DFT results

r2SCAN meta-GGA gives SrFeO3 in P63/mmc a heat of formation of -2.27 eV atom⁻¹.
r2SCAN meta-GGA gives Ta2VWN6 in Pmm2 a heat of formation of -0.90 eV atom⁻¹.